First-principles data

transition-state theory on r2SCAN-D4//PBE0-D3(BJ) predicts that the gas-phase reaction GaMe2(NHtBu) → GaMe2(NH2) + Me2C=CH2 (remark: not checked against measurements) has a log10(k∞/s⁻¹) at 200 °C of -17.4, a log10(k∞/s⁻¹) at 300 °C of -12.0 and a log10(k∞/s⁻¹) at 400 °C of -8.2.
transition-state theory on PBE0-D3(BJ) gives the gas-phase reaction InH2(NEtMe) → InH3 + MeN=CHMe (remark: not checked against measurements) a log10(k∞/s⁻¹) at 200 °C of -1.0, a log10(k∞/s⁻¹) at 300 °C of 1.5 and a log10(k∞/s⁻¹) at 400 °C of 3.3.
transition-state theory on r2SCAN-D4//PBE0-D3(BJ) predicts that the gas-phase reaction BMe2(tBu) → BHMe2 + Me2C=CH2 (remark: not checked against measurements) has a log10(k∞/s⁻¹) at 200 °C of -2.2, a log10(k∞/s⁻¹) at 300 °C of 0.2 and a log10(k∞/s⁻¹) at 400 °C of 2.0.
transition-state theory on ωB97M(2)//PBE0-D3(BJ) predicts that the gas-phase reaction Sc(tBu)3 → ScH(tBu)2 + Me2C=CH2 (remark: not checked against measurements; the saddle lies below the separated products) has a log10(k∞/s⁻¹) at 200 °C of 5.0, a log10(k∞/s⁻¹) at 300 °C of 6.5 and a log10(k∞/s⁻¹) at 400 °C of 7.5.
transition-state theory on r2SCAN-D4//PBE0-D3(BJ) gives the gas-phase reaction Sb(NiPr2)3 → SbH(NiPr2)2 + iPrN=CMe2 (remark: not checked against measurements) a log10(k∞/s⁻¹) at 200 °C of -8.4, a log10(k∞/s⁻¹) at 300 °C of -4.6 and a log10(k∞/s⁻¹) at 400 °C of -1.9.
transition-state theory on PBE0-D3(BJ) gives the gas-phase reaction AsH2Et → AsH + C2H6 (remark: not checked against measurements; the products need a change of spin) a log10(k∞/s⁻¹) at 200 °C of -8.6, a log10(k∞/s⁻¹) at 300 °C of -4.7 and a log10(k∞/s⁻¹) at 400 °C of -2.0.
transition-state theory on ωB97M(2)//ωB97M-V predicts that the gas-phase reaction W(OtBu)6 → W(OH)(OtBu)5 + Me2C=CH2 (remark: not checked against measurements) has a log10(k∞/s⁻¹) at 200 °C of -8.1, a log10(k∞/s⁻¹) at 300 °C of -4.3 and a log10(k∞/s⁻¹) at 400 °C of -1.7.
transition-state theory on ωB97M(2)//PBE0-D3(BJ) gives the gas-phase reaction Si(iPr)(NMe2)3 → SiH(NMe2)3 + propene (remark: not checked against measurements) a log10(k∞/s⁻¹) at 200 °C of -27.3, a log10(k∞/s⁻¹) at 300 °C of -20.3 and a log10(k∞/s⁻¹) at 400 °C of -15.3.
transition-state theory on CCSD(T)//PBE0-D3(BJ) gives the gas-phase reaction AsH2(SMe) → AsH + MeSH (remark: not checked against measurements; the products need a change of spin) a log10(k∞/s⁻¹) at 200 °C of -6.3, a log10(k∞/s⁻¹) at 300 °C of -2.8 and a log10(k∞/s⁻¹) at 400 °C of -0.3.
transition-state theory on CCSD(T)//PBE0-D3(BJ) predicts that the gas-phase reaction As(OEt)3 → AsH(OEt)2 + MeCHO (remark: not checked against measurements) has a log10(k∞/s⁻¹) at 200 °C of -11.4, a log10(k∞/s⁻¹) at 300 °C of -7.2 and a log10(k∞/s⁻¹) at 400 °C of -4.2.
transition-state theory on CCSD(T)//PBE0-D3(BJ) predicts that the gas-phase reaction AsH2(iPr) → AsH3 + propene (remark: not checked against measurements) has a log10(k∞/s⁻¹) at 200 °C of -14.5, a log10(k∞/s⁻¹) at 300 °C of -9.6 and a log10(k∞/s⁻¹) at 400 °C of -6.1.
transition-state theory on ωB97M-V//PBE0-D3(BJ) predicts that the gas-phase reaction BH2Br → BH + HBr (remark: not checked against measurements; the saddle lies below the separated products) has a log10(k∞/s⁻¹) at 200 °C of -31.7, a log10(k∞/s⁻¹) at 300 °C of -23.5 and a log10(k∞/s⁻¹) at 400 °C of -17.8.
transition-state theory on PBE0-D3(BJ) gives the gas-phase reaction SeH(SH) → Se + H2S (remark: not checked against measurements; the saddle lies below the separated products; the products need a change of spin) a log10(k∞/s⁻¹) at 200 °C of -4.3, a log10(k∞/s⁻¹) at 300 °C of -1.2 and a log10(k∞/s⁻¹) at 400 °C of 0.9.
transition-state theory on PBE0-D3(BJ) gives the gas-phase reaction BiH2(NEt2) → BiH2(NHEt) + C2H4 (remark: not checked against measurements) a log10(k∞/s⁻¹) at 200 °C of -12.3, a log10(k∞/s⁻¹) at 300 °C of -7.8 and a log10(k∞/s⁻¹) at 400 °C of -4.6.
transition-state theory on ωB97M(2)//PBE0-D3(BJ) predicts that the gas-phase reaction TeH(nPr) → Te + C3H8 (remark: not checked against measurements; the products need a change of spin) has a log10(k∞/s⁻¹) at 200 °C of -4.8, a log10(k∞/s⁻¹) at 300 °C of -1.6 and a log10(k∞/s⁻¹) at 400 °C of 0.6.
transition-state theory on ωB97M-V//PBE0-D3(BJ) predicts that the gas-phase reaction Sb(NEt2)3 → Sb(NHEt)(NEt2)2 + C2H4 (remark: not checked against measurements) has a log10(k∞/s⁻¹) at 200 °C of -15.9, a log10(k∞/s⁻¹) at 300 °C of -10.8 and a log10(k∞/s⁻¹) at 400 °C of -7.2.
transition-state theory on PBE0-D3(BJ) gives the gas-phase reaction SiH3I → SiH2 + HI (remark: not checked against measurements; the saddle lies below the separated products) a log10(k∞/s⁻¹) at 200 °C of -17.5, a log10(k∞/s⁻¹) at 300 °C of -11.4 and a log10(k∞/s⁻¹) at 400 °C of -7.2.
transition-state theory on r2SCAN-D4//PBE0-D3(BJ) predicts that the gas-phase reaction SiH3(NMe2) → SiH(NMe2) + H2 (remark: not checked against measurements) has a log10(k∞/s⁻¹) at 200 °C of -12.9, a log10(k∞/s⁻¹) at 300 °C of -8.3 and a log10(k∞/s⁻¹) at 400 °C of -5.0.
transition-state theory on CCSD(T)//PBE0-D3(BJ) predicts that the gas-phase reaction Bi(OiPr)3 → BiH(OiPr)2 + Me2CO (remark: not checked against measurements) has a log10(k∞/s⁻¹) at 200 °C of -3.5, a log10(k∞/s⁻¹) at 300 °C of -0.4 and a log10(k∞/s⁻¹) at 400 °C of 1.7.
transition-state theory on PBE0-D3(BJ) gives the gas-phase reaction GeMe3(nPr) → GeHMe3 + propene (remark: not checked against measurements) a log10(k∞/s⁻¹) at 200 °C of -27.3, a log10(k∞/s⁻¹) at 300 °C of -20.1 and a log10(k∞/s⁻¹) at 400 °C of -15.1.
transition-state theory on CCSD(T)//PBE0-D3(BJ) predicts that the gas-phase reaction AsH2(SH) → AsH + H2S (remark: not checked against measurements; the products need a change of spin) has a log10(k∞/s⁻¹) at 200 °C of -8.6, a log10(k∞/s⁻¹) at 300 °C of -4.7 and a log10(k∞/s⁻¹) at 400 °C of -2.0.
transition-state theory on r2SCAN-D4//PBE0-D3(BJ) gives the gas-phase reaction Zn(NEt2)2 → ZnH(NEt2) + EtN=CHMe (remark: not checked against measurements) a log10(k∞/s⁻¹) at 200 °C of -5.1, a log10(k∞/s⁻¹) at 300 °C of -1.8 and a log10(k∞/s⁻¹) at 400 °C of 0.5.
transition-state theory on ωB97M-V//PBE0-D3(BJ) gives the gas-phase reaction Ti(NMe2)3(OEt) → Ti(NMe2)3(OH) + C2H4 (remark: not checked against measurements) a log10(k∞/s⁻¹) at 200 °C of -17.0, a log10(k∞/s⁻¹) at 300 °C of -11.7 and a log10(k∞/s⁻¹) at 400 °C of -7.9.
transition-state theory on CCSD(T)//PBE0-D3(BJ) predicts that the gas-phase reaction B(nBu)Cl2 → BHCl2 + C4H8 (C4H8: 1-butene) (remark: not checked against measurements) has a log10(k∞/s⁻¹) at 200 °C of -5.0, a log10(k∞/s⁻¹) at 300 °C of -1.9 and a log10(k∞/s⁻¹) at 400 °C of 0.3.